Calculated properties

r2SCAN+rVV10 run on Ce3PuRb3S8 (R-3m) finished: Drude plasma frequency = 0.20 eV, Fermi velocity v_F (rms) = 0.18 ×10⁵ m/s, electrical resistivity times electron MFP = 255 ×10⁻¹⁶ Ω m², ħω_p,min = 0.02 eV, largest intraband plasma frequency = 0.24 eV, ρ_0λ along the best axis = 171 ×10⁻¹⁶ Ω m²
r²SCAN run on InNbNi2 (Fm-3m) finished: Drude plasma frequency = 3.79 eV, Fermi velocity v_F (rms) = 3.83 ×10⁵ m/s, electrical resistivity times electron MFP = 13.5 ×10⁻¹⁶ Ω m²
r²SCAN run on HfSe (P-6m2) finished: Drude plasma frequency = 0.97 eV, Fermi velocity v_F (rms) = 3.28 ×10⁵ m/s, electrical resistivity times electron MFP = 212 ×10⁻¹⁶ Ω m², ħω_p,min = 0.86 eV, largest intraband plasma frequency = 1.16 eV, ρ_0λ along the best axis = 176 ×10⁻¹⁶ Ω m²
r2SCAN+U run on strontium molybdenum trioxide (P4/mmm) finished: Drude plasma frequency = 3.03 eV, Fermi velocity v_F (rms) = 5.86 ×10⁵ m/s, electrical resistivity times electron MFP = 31.8 ×10⁻¹⁶ Ω m², ħω_p,min = 0.19 eV, largest intraband plasma frequency = 5.23 eV, ρ_0λ along the best axis = 10.7 ×10⁻¹⁶ Ω m²
r²SCAN run on Ba2MgZn (Fm-3m) finished: Drude plasma frequency = 4.10 eV, Fermi velocity v_F (rms) = 5.72 ×10⁵ m/s, electrical resistivity times electron MFP = 17.3 ×10⁻¹⁶ Ω m²
r²SCAN run on CoCu2Pd9 (P4/mmm) finished: Drude plasma frequency = 5.67 eV, Fermi velocity v_F (rms) = 4.36 ×10⁵ m/s, electrical resistivity times electron MFP = 8.43 ×10⁻¹⁶ Ω m², ħω_p,min = 5.37 eV, largest intraband plasma frequency = 5.82 eV, ρ_0λ along the best axis = 8.17 ×10⁻¹⁶ Ω m²
r²SCAN run on Ni2PdCu5 (C2/m) finished: Drude plasma frequency = 5.15 eV, Fermi velocity v_F (rms) = 4.57 ×10⁵ m/s, electrical resistivity times electron MFP = 9.37 ×10⁻¹⁶ Ω m², ħω_p,min = 5.05 eV, largest intraband plasma frequency = 5.26 eV, ρ_0λ along the best axis = 9.11 ×10⁻¹⁶ Ω m²
r²SCAN run on La2Ru3Sn5 (Ibam) finished: Drude plasma frequency = 1.38 eV, Fermi velocity v_F (rms) = 2.89 ×10⁵ m/s, electrical resistivity times electron MFP = 81.5 ×10⁻¹⁶ Ω m², ħω_p,min = 0.97 eV, largest intraband plasma frequency = 1.76 eV, ρ_0λ along the best axis = 55.6 ×10⁻¹⁶ Ω m²
r²SCAN run on Y6Ag2N (P21/c) finished: Drude plasma frequency = 1.76 eV, Fermi velocity v_F (rms) = 2.02 ×10⁵ m/s, electrical resistivity times electron MFP = 34.2 ×10⁻¹⁶ Ω m², ħω_p,min = 1.42 eV, largest intraband plasma frequency = 1.95 eV, ρ_0λ along the best axis = 26.7 ×10⁻¹⁶ Ω m²
r²SCAN run on Ag4Ba3Ge4 (Immm) finished: Drude plasma frequency = 3.31 eV, Fermi velocity v_F (rms) = 4.71 ×10⁵ m/s, electrical resistivity times electron MFP = 22.1 ×10⁻¹⁶ Ω m², ħω_p,min = 2.98 eV, largest intraband plasma frequency = 3.69 eV, ρ_0λ along the best axis = 18.6 ×10⁻¹⁶ Ω m²
r²SCAN run on Ca2YGa4 (Immm) finished: Drude plasma frequency = 3.16 eV, Fermi velocity v_F (rms) = 4.70 ×10⁵ m/s, electrical resistivity times electron MFP = 24.7 ×10⁻¹⁶ Ω m², ħω_p,min = 1.74 eV, largest intraband plasma frequency = 4.09 eV, ρ_0λ along the best axis = 15.5 ×10⁻¹⁶ Ω m²
r²SCAN run on MgIn9Ga2 (P4/mmm) finished: Drude plasma frequency = 7.79 eV, Fermi velocity v_F (rms) = 11.9 ×10⁵ m/s, electrical resistivity times electron MFP = 10.3 ×10⁻¹⁶ Ω m², ħω_p,min = 6.97 eV, largest intraband plasma frequency = 8.17 eV, ρ_0λ along the best axis = 9.41 ×10⁻¹⁶ Ω m²
r²SCAN run on CoPt5 (Cmmm) finished: Drude plasma frequency = 5.61 eV, Fermi velocity v_F (rms) = 4.22 ×10⁵ m/s, electrical resistivity times electron MFP = 7.81 ×10⁻¹⁶ Ω m², ħω_p,min = 4.95 eV, largest intraband plasma frequency = 6.06 eV, ρ_0λ along the best axis = 6.87 ×10⁻¹⁶ Ω m²
r²SCAN run on Ba3Bi2InO9 (P-3m1) finished: Drude plasma frequency = 2.68 eV, Fermi velocity v_F (rms) = 8.78 ×10⁵ m/s, electrical resistivity times electron MFP = 59.8 ×10⁻¹⁶ Ω m², ħω_p,min = 1.75 eV, largest intraband plasma frequency = 3.04 eV, ρ_0λ along the best axis = 46.4 ×10⁻¹⁶ Ω m²
r²SCAN run on Ta4Ti3W2 (P-1) finished: Drude plasma frequency = 3.38 eV, Fermi velocity v_F (rms) = 2.61 ×10⁵ m/s, electrical resistivity times electron MFP = 12.5 ×10⁻¹⁶ Ω m², ħω_p,min = 3.07 eV, largest intraband plasma frequency = 3.74 eV, ρ_0λ along the best axis = 10.5 ×10⁻¹⁶ Ω m²
r²SCAN run on Ag2S4SnY (I-4m2) finished: Drude plasma frequency = 3.39 eV, Fermi velocity v_F (rms) = 6.26 ×10⁵ m/s, electrical resistivity times electron MFP = 27.9 ×10⁻¹⁶ Ω m², ħω_p,min = 1.63 eV, largest intraband plasma frequency = 3.99 eV, ρ_0λ along the best axis = 20.2 ×10⁻¹⁶ Ω m²